formula; case; functional; remark; quadrupole coupling C_Q of ¹⁷O [MHz]
amorphous In-Ga-Zn oxide (In:Ga:Zn = 1:4:1); "O atom (bonded to 3 Ga and 1 Zn; 2.92 Å from the defect) at interstitial H (charge +1; as a hydroxyl; nearest metals Zn at 2.5 Å, Ga at 2.5 Å, Ga at 2.6 Å, Zn at 2.6 Å and Ga at 2.7 Å)"; LAK on r2SCAN geometries; "such values missed their lab check; a learned potential made the glass"; 3.70
amorphous In-Ga-Zn oxide (In:Ga:Zn = 2:1:1); "O atom (bonded to 2 In, 1 Ga and 1 Zn; 2.75 Å from the defect) at an O vacancy holding one H (charge -1; as H on metal; the missing O was bonded to 1 In, 2 Ga and 1 Zn; nearest metals Ga at 1.6 Å, Ga at 1.6 Å, Zn at 2.1 Å, In at 2.1 Å and In at 3.7 Å)"; HSE06 on r2SCAN geometries; "such values missed their lab check; a learned potential made the glass; it may ionize in a larger cell; metals trap two of the electrons, and in HSE06 such forms are almost never as stable as charge +1"; 2.55